Within TASK, an O vacancy with 2 La occupying the place of 2 neighboring Hf in the interfacial region of amorphous HfO2 on amorphous In2O3 (distance from interface 1 into the amorphous HfO2: 1.0 Å) (remark: one site in one model; shallow levels aren't counted) is found to have a stable charge with the Fermi level at the VBM of amorphous In2O3 of 2 e and a stable charge with the Fermi level at the CBM of amorphous In2O3 of 0.00 e.